## HgZnSe2 (Cm), (010) surface, 6.2 Å film
GGA-PBEsol results
surface energy σ: 0.31 J/m^2